## Ag3AuF8 (silver gold fluoride) [C222]
r²SCAN results
principal component of the electric field gradient at the gold site: -29.8 ×10²¹ V/m²
asymmetry parameter η of the Au EFG tensor: 0.08
absolute value of the nuclear quadrupole coupling constant of gold: 395 MHz
highest NQR transition frequency for Au: 198 MHz

## Li2MgHgI6 (lithium magnesium mercury iodide) [R3]
r2SCAN+rVV10 results
principal component of the electric field gradient at the mercury site: 48.1 ×10²¹ V/m²
asymmetry parameter η of the Hg EFG tensor: 0.00

## K3NaOsO6 (potassium sodium osmium oxide) [R-3c]
r²SCAN results
principal component of the electric field gradient at the osmium site: -2.56 ×10²¹ V/m²
asymmetry parameter η of the Os EFG tensor: 0.00
absolute value of the nuclear quadrupole coupling constant of osmium: 53.2 MHz
highest NQR transition frequency for Os: 26.6 MHz

## Sr2AgAu intermetallic [Pmc21]
r²SCAN results
principal component of the electric field gradient at the gold site: 13.2 ×10²¹ V/m²
asymmetry parameter η of the Au EFG tensor: 0.58
absolute value of the nuclear quadrupole coupling constant of gold: 174 MHz
highest NQR transition frequency for Au: 91.9 MHz

## CrIrSe4 (chromium iridium selenide) [P21/c]
r²SCAN results
principal component of the electric field gradient at the iridium site: -5.15 ×10²¹ V/m²
asymmetry parameter η of the Ir EFG tensor: 0.53

## Ca8Pd2Pt intermetallic [Cm]
r²SCAN results
principal component of the electric field gradient at the platinum site: 6.40 ×10²¹ V/m²
asymmetry parameter η of the Pt EFG tensor: 0.43

## La3SbAsO [P21/m]
r2SCAN+rVV10 results
principal component of the electric field gradient at the antimony site: 5.69 ×10²¹ V/m²
asymmetry parameter η of the Sb EFG tensor: 0.09
absolute value of the nuclear quadrupole coupling constant of antimony: 74.7 MHz
highest NQR transition frequency for Sb: 22.4 MHz
principal component of the electric field gradient at the arsenic site: 2.10 ×10²¹ V/m²
asymmetry parameter η of the As EFG tensor: 0.88

## AuSbO4 [Cc]
r²SCAN results
principal component of the electric field gradient at the gold site: -20.4 ×10²¹ V/m²
asymmetry parameter η of the Au EFG tensor: 0.31
absolute value of the nuclear quadrupole coupling constant of gold: 270 MHz
highest NQR transition frequency for Au: 137 MHz

## CrFe2Ir intermetallic [I-4m2]
r²SCAN results
principal component of the electric field gradient at the iridium site: 5.81 ×10²¹ V/m²
asymmetry parameter η of the Ir EFG tensor: 0.00

## Sr2Pd4AuAs3 [P-4m2]
r²SCAN results
principal component of the electric field gradient at the gold site: 10.6 ×10²¹ V/m²
asymmetry parameter η of the Au EFG tensor: 0.00

## NbPtAl intermetallic [P63/mmc]
r²SCAN results
principal component of the electric field gradient at the platinum site: 9.77 ×10²¹ V/m²
asymmetry parameter η of the Pt EFG tensor: 0.00

## TaNbPt2 [Cmmm]
r²SCAN results
principal component of the electric field gradient at the platinum site: -16.2 ×10²¹ V/m²
asymmetry parameter η of the Pt EFG tensor: 0.01

## Co5NiPt6 intermetallic [Immm]
r²SCAN results
principal component of the electric field gradient at the nickel site: 0.90 ×10²¹ V/m²
asymmetry parameter η of the Ni EFG tensor: 0.77
absolute value of the nuclear quadrupole coupling constant of nickel: 3.53 MHz
highest NQR transition frequency for Ni: 1.93 MHz

## VIr2Pt intermetallic [P4/mmm]
r²SCAN results
principal component of the electric field gradient at the iridium site: 5.11 ×10²¹ V/m²
asymmetry parameter η of the Ir EFG tensor: 0.31

## MnAuTe2 (manganese gold telluride) [P21/m]
r2SCAN+rVV10 results
principal component of the electric field gradient at the gold site: -34.0 ×10²¹ V/m²
asymmetry parameter η of the Au EFG tensor: 0.20

## BaFeB (barium iron boride) [P4/nmm]
r2SCAN+rVV10 results
principal component of the electric field gradient at the barium site: -22.0 ×10²¹ V/m²
asymmetry parameter η of the Ba EFG tensor: 0.00
absolute value of the nuclear quadrupole coupling constant of barium: 125 MHz
highest NQR transition frequency for Ba: 62.7 MHz
principal component of the electric field gradient at the iron site: 6.00 ×10²¹ V/m²
asymmetry parameter η of the Fe EFG tensor: 0.00